Calculated properties

CHGNet 0.3.0 (machine-learned potential) gives KNaF2 [R-3m] (+2.25% shear strain between [11-20] and [0001]) an energy relative to the unstrained cell of 0.463 meV/atom and a shear stress of 0.402 GPa.
PET-MAD-S 1.6+D3(BJ) (machine-learned potential) predicts that N2ScY [C2/m] (+3% biaxial strain in the (001) plane, other dimensions held) has an energy relative to the unstrained cell of 28.04 meV/atom and a mean in-plane stress, positive in tension of 10.77 GPa.
DFT (PBEsol) predicts that HgGeSe2 [Pmn21] (+2.4% biaxial strain in the (001) plane) (remark: doubtful) has an energy relative to the unstrained cell of 4.768 meV/atom.
rev-vdW-DF2 predicts that PbSSnTe [Pmn21] (-2% biaxial strain in the (010) plane) has an energy relative to the unstrained cell of 6.454 meV/atom and a mean in-plane stress, positive in tension of -1.688 GPa.
DFT (r2SCAN) gives AlAs (aluminium arsenide) (+4.5% uniaxial strain along [001], other dimensions held) an energy relative to the unstrained cell of 16.49 meV/atom and a uniaxial stress, positive in tension of 5.106 GPa.
RPBE gives cubic barium tin oxide [Pm-3m] (+1% uniaxial strain along [001]) an energy relative to the unstrained cell of 0.828 meV/atom and a uniaxial stress, positive in tension of 1.859 GPa.
MEAM (force field) gives Al3Pt2 [P-3m1] (-2.4% biaxial strain in the (0001) plane) an energy relative to the unstrained cell of 20.01 meV/atom and a mean in-plane stress, positive in tension of -8.435 GPa.
DFT-LDA predicts that GaInSe2 [R3m] (+3.6% uniaxial strain along [11-20], other dimensions held) has an energy relative to the unstrained cell of 8.160 meV/atom and a uniaxial stress, positive in tension of 2.686 GPa.
GFN1-xTB (tight binding) gives a 2D sheet of ZrS2 (zirconium(IV) sulfide) (-1.5% biaxial strain in its plane) an energy relative to the unstrained cell of 3.886 meV/atom and a mean in-plane stress, positive in tension of -1.034 N/m.
PET-OMAD-S (machine-learned potential) gives Al5Mg2 [I4/mmm] (-1.2% uniaxial strain along [110]) an energy relative to the unstrained cell of 0.586 meV/atom and a uniaxial stress, positive in tension of -0.896 GPa.
SevenNet-0 (machine-learned potential) predicts that C4Hf2MoZr [C2/m] (+3% shear strain between [100] and [010]) has an energy relative to the unstrained cell of 5.977 meV/atom and a shear stress of 5.272 GPa.
PET-MAD-S 1.6 (machine-learned potential) gives inverse perovskite InNSc3 (-4.5% biaxial strain in the (001) plane) an energy relative to the unstrained cell of 52.07 meV/atom and a mean in-plane stress, positive in tension of -11.99 GPa.
SevenNet-0 (machine-learned potential) predicts that HfNbTi2O8 [Cmm2] (+1.5% shear strain between [100] and [001]) has an energy relative to the unstrained cell of 0.707 meV/atom and a shear stress of 1.300 GPa.
DFT (PBEsol) predicts that Al7InN8 [P3m1] (+2% biaxial strain in the (10-10) plane) (remark: doubtful) has an energy relative to the unstrained cell of 9.972 meV/atom.
MACE-MPA-0+D3(BJ) (machine-learned potential) predicts that As2In7N2P3 [Cm] (-1.5% biaxial strain in the (010) plane) has an energy relative to the unstrained cell of 4.154 meV/atom and a mean in-plane stress, positive in tension of -1.925 GPa.
DFT (PBEsol) predicts that Bi2O2Se [I4/mmm] (+3.6% biaxial strain in the (110) plane) has an energy relative to the unstrained cell of 21.91 meV/atom and a mean in-plane stress, positive in tension of 5.167 GPa.
DFT (r2SCAN) predicts that AlAsGaN [P3m1] (-2% biaxial strain in the (0001) plane) has an energy relative to the unstrained cell of 8.390 meV/atom and a mean in-plane stress, positive in tension of -4.261 GPa.
MACE-MPA-0+D3(BJ) (machine-learned potential) predicts that AlAsGaSb [P3m1] (-2% biaxial strain in the (0001) plane) has an energy relative to the unstrained cell of 8.701 meV/atom and a mean in-plane stress, positive in tension of -2.784 GPa.
PET-MAD-S 1.6 (machine-learned potential) gives VW2CN2 [Cm] (+3% biaxial strain in the (010) plane, other dimensions held) an energy relative to the unstrained cell of 41.18 meV/atom and a mean in-plane stress, positive in tension of 21.66 GPa.
DFT (PBE) predicts that KHgSb [P63/mmc] (-4.5% uniaxial strain along [1-100], other dimensions held) has an energy relative to the unstrained cell of 14.54 meV/atom and a uniaxial stress, positive in tension of -3.022 GPa.
GFN1-xTB (tight binding) gives As3In4P [Pmm2] (-1.2% biaxial strain in the (001) plane) an energy relative to the unstrained cell of 1.284 meV/atom and a mean in-plane stress, positive in tension of -0.628 GPa.
SevenNet-0 (machine-learned potential) gives Bi2Ni [C2/m] (-1.6% biaxial strain in the (001) plane) an energy relative to the unstrained cell of 2.101 meV/atom and a mean in-plane stress, positive in tension of -0.900 GPa.
DFT (PBE) predicts that AlInMgO4 [R3m] (+2% uniaxial strain along [1-100]) has an energy relative to the unstrained cell of 2.360 meV/atom and a uniaxial stress, positive in tension of 3.292 GPa.
rigid-ion Morse (force field) predicts that CaO6SrTiZr [P-42c] (-1% uniaxial strain along [001]) has an energy relative to the unstrained cell of 1.306 meV/atom and a uniaxial stress, positive in tension of -3.353 GPa.
DFT-LDA gives InMo3Te3 [P63/m] (+3% biaxial strain in the (0001) plane, other dimensions held) an energy relative to the unstrained cell of 9.213 meV/atom and a mean in-plane stress, positive in tension of 1.893 GPa.
PET-MAD-S 1.6 (machine-learned potential) predicts that Al3Ba3Ge2Si [R32] (+3% biaxial strain in the (0001) plane) has an energy relative to the unstrained cell of 18.25 meV/atom and a mean in-plane stress, positive in tension of 3.136 GPa.
PET-OMat-S (machine-learned potential) gives MoO8TaV [Cm] (-4.5% biaxial strain in the (100) plane) an energy relative to the unstrained cell of 44.63 meV/atom and a mean in-plane stress, positive in tension of -12.49 GPa.
DFT (PBE) predicts that HfSn3O8 [Pmmm] (+4.5% biaxial strain in the (010) plane) has an energy relative to the unstrained cell of 66.70 meV/atom and a mean in-plane stress, positive in tension of 16.66 GPa.
PET-OMAD-S+D3(BJ) (machine-learned potential) predicts that GaSe (gallium(II) selenide) [P-6m2] (+2.4% uniaxial strain along [11-20], other dimensions held) has an energy relative to the unstrained cell of 3.756 meV/atom and a uniaxial stress, positive in tension of 2.148 GPa.
SevenNet-0+D3(BJ) (machine-learned potential) predicts that In3Se2S [Cm] (-3% biaxial strain in the (001) plane) has an energy relative to the unstrained cell of 16.26 meV/atom and a mean in-plane stress, positive in tension of -3.230 GPa.
PBE+D3(BJ) predicts that antifluorite disodium sulfide (+0.5% biaxial strain in the (001) plane) has an energy relative to the unstrained cell of 0.137 meV/atom and a mean in-plane stress, positive in tension of 0.319 GPa.
PW91 predicts that CdHgSTe [P3m1] (-2% biaxial strain in the (0001) plane) has an energy relative to the unstrained cell of 5.774 meV/atom and a mean in-plane stress, positive in tension of -1.524 GPa.